4H-carborundum, missing C atom, 4H polytype, charge +1, spin 1/2, on the quasi-cubic site of C, about Cs symmetry, nucleus: C with 4 Si at 1.86 to 1.89 Å, 4.87 Å from the atom with the most spin, mean of 4 alike | PBEsol on HSE06 geometries | carbon-13 contact hyperfine coupling 16.6 MHz | dipolar ¹³C hyperfine coupling constant T (A∥ = a_iso + 2T) 2.49 MHz | spin density integrated over the atom's Voronoi cell 0.027 electrons